Task: estimate the r2SCAN meta-GGA result for the Cu2NiO3 (010) surface (space group Pmmn) (14.0 Å thick film) (remark: not the ground state).
Answer: net magnetic moment μ 0.5 μB per atom

Q: What does DFT (PBEsol) give for the RhNiCu2 (100) surface (space group I-4m2) (5.5 Å thick film)?
A: The net magnetic moment μ is 0.3 μB per atom.